## SrLa$_2$TiO$_6$ [R$\bar{3}$], cell parameters taken from CaLa$_2$TiO$_6$
r²SCANh results
computed smallest direct gap: 4.954 eV

## BeHgS$_2$ [Cm], +1.5% (001) biaxial strain, out-of-plane dimension fixed
r²SCAN+D3(BJ)-ATM results
computed smallest direct gap: 1.438 eV

## β-BeO, +1% strain applied along the [110] axis
HSE06 results
computed smallest direct gap: 9.158 eV
energy relative to the unstrained cell: 0.795 meV/atom
uniaxial stress, positive in tension: 3.605 GPa
experiment: unstrained BeO (P63mc): band gap 10.6 eV

## Cu$_3$TaS$_3$Te [R3m]
GW (G0W0@HSE06) results
computed smallest direct gap: 3.320 eV

## BaCO$_3$ [R3m], +1% (0001) biaxial strain, out-of-plane dimension fixed
HSE06 results
computed smallest direct gap: 6.433 eV
energy relative to the unstrained cell: 0.992 meV/atom
mean in-plane stress, positive in tension: 1.444 GPa

## Ba$_3$SnO$_4$ [I4/mmm]
HISS results
remark: doubtful
computed smallest direct gap: 0.643 eV

## α-SnS
QSGW results
computed smallest direct gap: 1.807 eV
experiment: smallest direct gap 1.3 eV (orthorhombic)

## Ge$_3$CO$_8$ [P1], cell parameters taken from Si$_3$CO$_8$
HSE06 results
computed smallest direct gap: 6.151 eV

## TiNH [F$\bar{4}$3m]
MN15 results
computed smallest direct gap: 2.918 eV

## CdHg2Zn2Se5 [R3m], +2.4% biaxial strain in the (0001) plane
HISS+SOC results
computed smallest direct gap: 1.022 eV
energy relative to the unstrained cell: 9.452 meV/atom
mean in-plane stress, positive in tension: 2.377 GPa

## wurtzite ZnO, [1$\bar{1}$00], [11$\bar{2}$0] shear strain component = +1.5%
r2SCAN results
computed smallest direct gap: 1.221 eV
experiment: unstrained ZnO (P63mc): band gap 3.2 eV (bulk)

## CaGa$_2$SiN$_4$ [I$\bar{4}$2m], P = 12 GPa
HSE06 results
computed smallest direct gap: 3.647 eV